Compound; System; Functional; Remark; Result
O2 adsorbed on bare Ta(110); coverage 0.81 per nm², reacted: split into 2 × O (on Ta), 1 O-O bond opened; rev-vdW-DF2; the same calculation in r2SCAN+rVV10 missed its lab check; reactive adsorption energy from the gas (negative if exothermic) -10.15 eV
amorphous mixed oxide of indium, gallium and zinc in the atomic proportions 2:1:3; "O atom (bonded to 1 In and 3 Zn; 3.58 Å from the defect) at interstitial H (charge -1; as a hydroxyl; nearest metals Ga at 2.4 Å, Zn at 2.5 Å, Zn at 2.5 Å, In at 2.5 Å and Zn at 2.6 Å)"; HSE06 on r2SCAN geometries; "such values missed their lab check; a learned potential made the glass; it may ionize in a larger cell; metals trap two of the electrons, and in HSE06 such forms are almost never as stable as charge +1; includes a lasting rearrangement of the glass"; oxygen-17 quadrupolar coupling C_Q -2.53 MHz
amorphous Ta2O5 surface with an OH density of 4.7 nm⁻²; "tricarbonyl(trimethylenemethane)ruthenium adsorbed on a full inhibitor layer of aniline (bound by aniline + OH* → C6H6N* + H2O; 3.9 per nm²), simulation cell cross-section 1.27 nm²"; r2SCAN+rVV10; "not checked against measurements; one patch of a glass that a learned potential made; the slab has a lower form"; molecular adsorption energy, E(surface + molecule) − E(surface) − E(molecule) -0.57 eV
the reaction SiCl2F* → SiCl2* + F* on Ru/Si-terminated CsCl-type RuSi(110); -; harmonic transition-state theory on optB88-vdW//rev-vdW-DF2; the same calculation in rev-vdW-DF2 missed its lab check on barriers; "log10 of the forward rate constant in s⁻¹ at 200 °C 1.6; log10 of the forward rate constant in s⁻¹ at 300 °C 3.5; log10 of the forward rate constant in s⁻¹ at 400 °C 4.9; base-10 logarithm of the per-site reverse rate constant in s⁻¹ at 300 °C and unit coverages 8.4"